Calculated properties

When the reaction O-[C5H13O2Si]* + HfCp2Me2 → O-Hf(C5H5)2Me* + [C5H13O2Si]Me (HfCp2Me2 = bis(cyclopentadienyl)dimethylhafnium) at a full inhibitor layer of trimethoxy(propyl)silane (bound by Si(nPr)(OMe)3 + H* → SiC5H13O2* + CH4O; 2.8 per nm²), less one molecule per cell, on amorphous SiO2 surface with an OH density of 4.1 nm⁻² (surface cell area 1.45 nm², p = 10 Pa) is calculated with transition-state theory on ωB97M-V//r²SCAN+rVV10 (remark: not checked against measurements; a higher saddle may lie on the way; from a constrained structure, not a true saddle; one patch of a glass that a learned potential made; the slab has a lower form; with estimated vibrations), the decadic logarithm of the rate coefficient in s⁻¹ for reaction out of the adsorbed state at 250 °C is -10.8.